Computed values

compound; space group; system; method; ρ_calc [g/cm³]; mean NN distance [Å]; a [Å]; c lattice constant [Å]; mean bond length at the Sn site for 8-fold coordination [Å]; mean bond length at the Pb site for 8-fold coordination [Å]
Ca4CdSnPb; R-3m; 2 + 2 superlattice; DFT (r2SCAN); 4.461; 3.281; 5.406; 52.83; 3.302; 3.313